Calculated properties

Compound	Symmetry	System	Functional	Remark	Result
Ni3Ga	Pm-3m	slip by 1/2[110] on (001), between atomic planes 1.77 Å apart	PBEsol on r²SCAN geometries	not checked against measurements	unstable stacking fault energy (relaxed only along the normal) 1120 mJ/m²; fault energy after the whole slip (relaxed only along the normal) -29.6 mJ/m²
beta-Ga2O3	C2/m	Cu on Ga's site, charge -1, spin 1/2, on the Ga site with 6 O at a mean 2.00 Å, about C1 symmetry, nucleus: O with 3 Ga at 1.84 to 2.02 Å and 1 Cu at 2.21 Å, 2.21 Å from the atom with the most spin	r²SCAN on HSE06 geometries	-	net spin on the atom (in its Voronoi cell) 0.024 electrons
Li2AgPb	F-43m, #216	r2SCAN-optimized geometry	DFT (PBEsol)	-	ballistic conductance per area (across the (001) plane) 0.582 ×10¹⁵ S/m²; ballistic conductance per area (across the (110) plane) 0.576 ×10¹⁵ S/m²; ballistic conductance per area (across the (111) plane) 0.583 ×10¹⁵ S/m²
clean (110) surface of tungsten	-	reaction Ru(EtCp)2 → C14H17Ru* + H* (by C-H scission; Ru(EtCp)2 = bis(ethylcyclopentadienyl)ruthenium) at a full inhibitor layer of ethanol (bound by EtOH → C2H5O* + ½ H2; 6.7 per nm²), less one molecule per cell,, 1.48 nm² surface unit cell, gas-phase pressure of 10 Pa	transition-state theory on optB88-vdW//r²SCAN+rVV10	not checked against measurements; the reference layer relaxed to a lower form; with estimated vibrations	Arrhenius activation energy of the reaction from the adsorbed state (250 °C) 1.33 eV; log10 of the rate constant of the reaction from the adsorbed state in s⁻¹ (250 °C) -0.1; log10 of the reverse rate constant in s⁻¹ (250 °C) 6.9; log10 of the reaction probability per collision (250 °C) -12.3
Hf substituting for one Co atom at a depth of 0.9 Å in Co/Si-terminated CoSi(100)	-	-	BEEF-vdW on rescaled rev-vdW-DF2 geometries	the same calculation in rev-vdW-DF2 missed its lab check on pure metals	segregation energy (from the like site 4.3 Å deep, negative if this site is favored) -2.45 eV
planar-constrained hexagonal h-Zn0.67Mg0.33O doped with Ti on 2.08% of cation sites and charge-balanced by 2.08% cation vacancies	-	cell and ions relaxed to zero stress, single Zn30Mg16TiO48 SQS cell	r²SCAN+rVV10	-	effective coordination number of O 4.5; mean bond length of O 2.026 Å
reaction Al(N(CH3)2)(Cp)* → Al(N(CH3)2)* + (Cp)* on Al-terminated RuAl(100)	-	-	harmonic transition-state theory on RPBE//rev-vdW-DF2	-	log10 of the forward rate constant in s⁻¹ (200 °C) 7.3; log10 of the forward rate constant in s⁻¹ (300 °C) 8.2; log10 of the forward rate constant in s⁻¹ (400 °C) 8.9; log10 of the backward rate constant in s⁻¹ (300 °C, per site at unit coverages) 6.9
a-SiO2 with an OH site density of 4.1 sites/nm²	-	reaction O-[C5H13O2Si]* + Hf(NMe2)4 → O-Hf(NMe2)3* + [C5H13O2Si]NMe2 (Hf(NMe2)4 = tetrakis(dimethylamido)hafnium) at a full inhibitor layer of trimethoxy(propyl)silane (bound by Si(nPr)(OMe)3 + H* → SiC5H13O2* + CH4O; 2.8 per nm²), 1.45 nm² surface unit cell, gas-phase pressure of 10 Pa	transition-state theory on HSE06-D3(BJ)//r²SCAN+rVV10	not checked against measurements; one patch of a glass that a learned potential made; the slab has a lower form; with estimated vibrations	log10 of the net rate per site in s⁻¹, ignoring competing reactions (150 °C) -34.3; log10 of the net rate per site in s⁻¹, ignoring competing reactions (250 °C) -28.8; log10 of the net rate per site in s⁻¹, ignoring competing reactions (350 °C) -25.0
a-Al2O3 with an OH site density of 7.2 sites/nm²	-	isopropoxodimethylaluminium adsorbed on a full inhibitor layer of acetic acid (bound by AcOH + OH* → C2H3O2* + H2O; 5.4 per nm²), 1.11 nm² of surface per supercell	transition-state theory on HSE06-D3(BJ)//r²SCAN+rVV10	not checked against measurements; one patch of a glass that a learned potential made; the reference layer relaxed to a lower form; the slab has a lower form; with estimated vibrations	Arrhenius activation energy of molecular desorption (250 °C) 1.37 eV; log10 of the rate constant of molecular desorption in s⁻¹ (150 °C) 6.5; log10 of the rate constant of molecular desorption in s⁻¹ (250 °C) 9.6; log10 of the rate constant of molecular desorption in s⁻¹ (350 °C) 11.7
gas-phase protolysis MnCp2 + N2H4 → Mn(NH2NH)Cp + CpH	-	-	ωB97X-D3(BJ)	a ground state's spin is unsure	activation entropy at 298 K and 1 bar (from separated reactants, sextet path) -154.7 J/(mol K); zero-point contribution to the activation enthalpy (from separated reactants, sextet path) -10.8 kJ/mol
otherwise H-covered Si(001)-2×1	-	reaction Ge2H6(g) → GeH3* + GeH3* (dissociative adsorption; GeH3 goes to the Ge atom and GeH3 to the Si atom) at neighbouring atoms of two dimers in one row (bare Si and bare Ge), 2.36 nm² cell	transition-state theory on HSE06-D3(BJ)//r²SCAN+rVV10	r2SCAN+rVV10 missed its lab check on barriers	log10 of the rate of crossing the barrier in s⁻¹ (from the gas at 1 Torr, per free site, 400 °C) 1.8; log10 of the rate of crossing the barrier in s⁻¹ (from the gas at 1 Torr, per free site, 600 °C) 1.8; log10 of the rate of crossing the barrier in s⁻¹ (from the gas at 1 Torr, per free site, 800 °C) 1.8; log10 of the rate of crossing the barrier in s⁻¹ (from the gas at 1 Torr, per free site, 1000 °C) 1.9; log10 of the rate constant of crossing the barrier in s⁻¹ (from the adsorbed state, 400 °C) 7.9; log10 of the rate constant of crossing the barrier in s⁻¹ (from the adsorbed state, 600 °C) 8.9
amorphous organosilicate dielectric (SiCOH) averaging 0.33 methyl groups per silicon atom (simulated as Si30C10O55H30)	-	reaction Si-O + H2 → Si-H + H-O of one molecule with one Si-O bond, minimum over the sampled bonds of this type	rev-vdW-DF2 on r²SCAN+rVV10 geometries	the same calculation in r2SCAN+rVV10 missed its lab check on reaction energies; the glass is a bond-switching model	reaction energy (from the free gas and the empty glass, negative if favourable) 0.64 eV
hydrogen interstitial defect in a-In-Zn-O, In/Zn = 5/1	-	charge -1, H bonded to an O whose In neighbours lie at 2.17, 2.25, 2.28 Å, next O at 1.75 Å from the H	DFT (r2SCAN)	a learned potential made the glass; this method's wavenumbers just missed their lab check	harmonic O-H stretch wavenumber 3123 cm-1; O-H bond length 0.995 Å; Bader charge of H 0.61 e
SiClI⁺ formation from gaseous SiClBrI⁺ by neutral loss of Br	-	-	ωB97M-V//ωB97X-D3(BJ)	not checked against measurements	dissociation energy at 0 K 3.69 eV
gas-phase reaction GeF3 → GeF2 + F	-	-	a collision-limit estimate on ωB97M(2)//PBE0-D3(BJ)	not checked against measurements	log10 of an upper bound on the high-pressure rate constant in s⁻¹ (200 °C) -13.6; log10 of an upper bound on the high-pressure rate constant in s⁻¹ (300 °C) -8.3; log10 of an upper bound on the high-pressure rate constant in s⁻¹ (400 °C) -4.6
gas-phase reaction WO(OH)4 → WO(OH)3 + OH	-	-	PBE0-D3(BJ)	not checked against measurements	bond dissociation enthalpy at 298 K 384.7 kJ/mol; reaction entropy at 298 K and 1 bar 161 J/(mol K)
Lu-Ta co-doped Pbcn HfO2 (12.5 cat.% Lu, 12.5 cat.% Ta)	-	cell and ions relaxed to zero stress, single Hf24Lu4Ta4O64 SQS cell	DFT (PBEsol)	not checked against measurements	shortest edge of the pseudocubic cell 4.909 Å; middle edge of the pseudocubic cell 5.210 Å; longest edge of the pseudocubic cell 5.727 Å
FeSi-type ReSi	-	r2SCAN-optimized geometry	r²SCAN+SOC	-	ballistic conductance per area (across the (001) plane) 0.549 ×10¹⁵ S/m²; ballistic conductance per area (across the (110) plane) 0.537 ×10¹⁵ S/m²; ballistic conductance per area (across the (111) plane) 0.539 ×10¹⁵ S/m²
HfO2 in the polar orthorhombic Pca2_1 structure with Y replacing 12.5% and Si replacing 6.25% of the cations, charge-balanced by vacancies on 3.12% of the O sites	-	unstressed, one Hf26Y4Si2O62 special quasi-random structure, single-domain, long axis labelled 1, positive 3 along the polarization relative to the fluorite parent phase	r²SCAN+rVV10	not checked against measurements; the polar phase is strongly distorted; functionals disagree widely	piezoelectric constant d33 -2.7 pm/V; piezoelectric constant d33,f of a clamped film (along c) -4.80 pm/V
gaseous CF2Cl2	-	name: dichlorodifluoromethane	ωB97M-V//ωB97X-D3(BJ)	-	change in the cation's energy on relaxing from the neutral's geometry -0.51 eV
N2_i molecule in a-In-Ga-Zn-O at an In:Ga:Zn atomic ratio of 2:1:3	-	at a site beside a void where it rests at charge 0 as an N2 molecule, with N bonded to In at 2.60 Å, and N bonded to Zn at 2.42 Å, Fermi level at the conduction band minimum, against N2 gas	DD-PBE0	a learned potential made the glass; not checked against measurements; without dispersion; one site in one model; includes a lasting rearrangement of the glass	formation energy (charge 0) 2.71 eV
initially bare wurtzite ZnO(10-10), after replacing 4.5 O per nm² by 2 Cl each	-	1.34 nm² cell	r²SCAN+rVV10	a rebuilt layer, which a real surface needn't reach	mean Bader charge before the modification (lifted surface Zn bonded to 3 Cl of the added atoms) 1.24 e; mean Bader charge after the modification (lifted surface Zn bonded to 3 Cl of the added atoms) 1.21 e
ionizing electron–WO(NH2) collision in the gas phase that yields the WO cation, a neutral NH2 fragment and 2 free electrons	-	-	ωB97M-V//ωB97X-D3(BJ)	not checked against measurements	thermochemical threshold energy at 0 K 11.91 eV
SrNi2Ge	P63/mmc, #194	single-crystalline, (10-11) top surface, I ∥ [-12-10], specularity parameter p = 0 at all surfaces	r²SCAN + a Boltzmann size-effect model	not checked against measurements; its bulk resistivity comes from a calculation that missed its lab check	square-wire resistivity at 295 K (5 nm wide) 19.4 μΩ cm; square-wire resistivity at 295 K (10 nm wide) 13.5 μΩ cm; square-wire resistivity at 295 K (20 nm wide) 10.5 μΩ cm